CsKLiSb (R3m)
functional: HSE06 hybrid DFT
computed bandgap: 0.65 eV

Hf$_3$Si$_5$C$_8$ (P3m1)
functional: DFT (PBEsol)
computed bandgap: 0.59 eV

ordered Ge$_{0.5}$Sn$_{2.5}$C (P3m1)
functional: DFT (PBEsol)
computed bandgap: 0.00 eV

ordered Sn$_{0.5}$Si$_{0.5}$O$_2$ (Cmmm), -3% isotropic strain within the (001) plane
functional: TASK
computed bandgap: 4.61 eV

Na$_2$POF$_5$ (Imm2)
functional: HSE06 hybrid DFT
computed bandgap: 6.51 eV

Sr2MnO2Cl2 (I4/mmm)
functional: HSE06 hybrid DFT
computed bandgap: 1.41 eV

SrZnAsI (R$\bar{3}$m), keeping the CaZnAsI lattice
functional: r2SCAN+D3(BJ)
computed bandgap: 1.00 eV

CrGaV$_2$O$_8$ (C2/m)
functional: B3PW91
computed bandgap: 4.07 eV

NbPd$_2$Al (P4/mmm), 4 GPa
functional: DFT-LDA
computed bandgap: 0.00 eV

chalcopyrite CuBSe$_2$
functional: revTPSS
computed bandgap: 1.43 eV

In$_2$Al$_4$P$_3$As$_3$ (P3m1)
functional: HSEsol
computed bandgap: 2.00 eV

MgCd3S4 (P-4m2)
functional: WC
computed bandgap: 1.36 eV